compound  system  functional  remark  Eth (thermochemical, 0 K) [eV]
the gas-phase dissociative electron attachment e⁻ + GaCl2(dmp) → GaCl2 + dmp⁻  dmp: 3-dimethylaminopropyl  ωB97M-V//ωB97X-D3(BJ)  not checked against measurements  4.14
the gas-phase dissociative electron attachment e⁻ + iPrOH → (CH3)2COH + H⁻  parent molecule: isopropanol  PBE0-D3(BJ)//ωB97X-D3(BJ)  not checked against measurements  3.16
gas-phase ion-pair formation e⁻ + Si(iBu)Cl2 → SiCl2⁻ + iBu⁺ (rearranged) + e⁻  -  B2GP-PLYP-D3(BJ)//ωB97X-D3(BJ)  not checked against measurements  7.27
the gas-phase dissociative ionization e⁻ + SiMe3(OMe) → SiMe3⁺ + OCH3 + 2 e⁻  -  B2GP-PLYP-D3(BJ)//ωB97X-D3(BJ)  not checked against measurements  11.19
gas-phase dissociative electron attachment e⁻ + Nb(NtBu)Cl2 → NbCl2 + NtBu⁻  -  B2GP-PLYP-D3(BJ)//ωB97X-D3(BJ)  not checked against measurements  5.50
gas-phase ion-pair formation e⁻ + Ir(MeCp)(C2H4) → Ir(C2H4)⁺ + MeCp⁻ + e⁻  -  PBE0-D3(BJ)//ωB97X-D3(BJ)  not checked against measurements  9.86
gas-phase ion-pair formation e⁻ + HfMeF3 → HfMeF2⁺ + F⁻ + e⁻  -  ωB97M-V//ωB97X-D3(BJ)  not checked against measurements  11.06
gas-phase electron-impact dissociative ionization CF3CN + e⁻ → N⁺ + CF3C + 2e⁻  parent molecule: trifluoroacetonitrile  PBE0-D3(BJ)//ωB97X-D3(BJ)  -  23.89
gas-phase dissociative electron attachment e⁻ + MoO2Cl2(NMe3) → MoO2Cl(NMe3) + Cl⁻  -  ωB97M-V//ωB97X-D3(BJ)  not checked against measurements  -0.42
gas-phase ion-pair formation e⁻ + Co(CO)2(NO)(NCMe) → Co(CO)(NO)(NCMe)⁻ + CO⁺ + e⁻  NCMe: acetonitrile  ωB97M-V//ωB97X-D3(BJ)  not checked against measurements; spin-contaminated  14.99
gas-phase dissociative ionization e⁻ + InHMe → InMe + H⁺ + 2 e⁻  -  ωB97M-V//ωB97X-D3(BJ)  not checked against measurements  14.86
gas-phase ion-pair formation e⁻ + iPrCpH → C7H9⁺ (SMILES C[CH]C1=CC=CC1) + CH3⁻ + e⁻  parent molecule: 1-isopropylcyclopentadiene  B2GP-PLYP-D3(BJ)//ωB97X-D3(BJ)  not checked against measurements  9.30
gas-phase dissociative ionization e⁻ + Sn(OMe)3 → Sn(OMe)2⁺ (rearranged) + OCH3 + 2 e⁻  -  PBE0-D3(BJ)//ωB97X-D3(BJ)  not checked against measurements  9.38
EI fragmentation pathway LuS + e⁻ → Lu⁺ + S + 2e⁻ (gas phase)  -  B2GP-PLYP-D3(BJ)//ωB97X-D3(BJ)  not checked against measurements  10.40
the gas-phase dissociative electron attachment e⁻ + HfH(vinyl)3 → HfH(vinyl)2⁻ (rearranged) + C2H3  -  B2GP-PLYP-D3(BJ)//ωB97X-D3(BJ)  not checked against measurements  3.11
gas-phase dissociative electron attachment e⁻ + GaMe2(OAc) → GaMe(OAc) + CH3⁻  -  ωB97M-V//ωB97X-D3(BJ)  not checked against measurements  3.29